DFT results

transition-state theory on optB88-vdW//r2SCAN+rVV10 gives the reaction O-H* + Ru(tmm)(CO)3 → O-Ru(CO)3(tmm·H)* (Ru(tmm)(CO)3 = tricarbonyl(trimethylenemethane)ruthenium) at a full inhibitor layer of 1,3-dimethylimidazol-2-ylidene (bound by IMe + H* → C5H9N2*; 0.7 per nm²) on amorphous SiO$_2$ with 4.1 OH/nm² (supercell area 1.45 nm², p$_{gas}$ = 10 Pa) (remark: not checked against measurements; one patch of a glass that a learned potential made; the product can fall back, so it assumes a further step that takes 1 s; the slab has a lower form; with estimated vibrations) a log10(r$_{net}$ / s⁻¹) per site at 150 °C, competing reactions neglected of -7.1, a log10(r$_{net}$ / s⁻¹) per site at 250 °C, competing reactions neglected of -8.5 and a log10(r$_{net}$ / s⁻¹) per site at 350 °C, competing reactions neglected of -9.4.